Computed values

With DFT-r2SCAN, we obtain for BaPd2SnSb (P21/m) an electrons per atom (filled shells, Ba 5p) of 6.0, a band centre from the Fermi level (filled shells, Ba 5p) of -13.37 eV, an electrons per atom (filled shells, Pd 4d) of 9.4, a band centre from the Fermi level (filled shells, Pd 4d) of -3.11 eV, an electrons per atom (filled shells, Sn 5s) of 1.5 and a band centre from the Fermi level (filled shells, Sn 5s) of -7.28 eV. With DFT-r2SCAN, we obtain for Ni7As2Te (I4/mmm) a volume of 13.1 Å³ per atom.